Calculated properties

r²SCAN with semicore states run on low-density amorphous InGaZnO4 (5.53 g/cm³), O atom (bonded to 1 In and 2 Ga at 1.84 to 2.18 Å) (the lower in coupling of 2 such), pristine, quenched model 4 (remark: such values missed their lab check; a learned potential made the glass) finished: ¹⁷O quadrupole coupling constant (C_Q) = 5.32 MHz